Crystal & Symmetry & System & Functional & Result & measured \\
\hline
RhPtCoFe & Pmmm & - & SevenNet-0 (machine-learned potential) & shear modulus (Hill average) 72.45 GPa; Young's modulus (Hill average) 189.7 GPa; Poisson's ratio (Hill average) 0.309; longitudinal speed of sound in a polycrystal 4.489 km/s; transverse speed of sound in a polycrystal 2.361 km/s; elastic Debye temperature 332.7 K & - \\
MoZrHfN$_3$ & I4mm & - & DFT-PBEsol & formation energy -1.44 eV per atom & - \\
K$_2$SbNbO$_6$ & P4/mmm & - & DFT-PBEsol & volume 12.6 Å³ per atom & - \\
AlGa$_2$As$_2$Sb & P3m1 & [11$\bar{2}$0] axis strained by +1.5%, remaining dimensions unchanged & PET-OMat-S (machine-learned potential) & energy relative to the unstrained cell 1.749 meV/atom; uniaxial stress, positive in tension 1.474 GPa & - \\
Co$_9$FeMn$_2$ & P4/mmm & - & DFT-PBE & volume 11.2 Å³ per atom & - \\
SnP3 & R-3m & +4.5% uniaxial strain along [0001] & DFT-PBE & mean transverse strain -0.908 % & - \\
InS & Pnnm & +1.5% shear strain between [100] and [001] & DFT-PBEsol & computed band gap 0.81 eV & unstrained InS (β, orthorhombic, Pnnm): band gap = 2.07 eV (indirect) \\
AlYPAs & R3m & - & SCAN & volume 26.8 Å³ per atom & - \\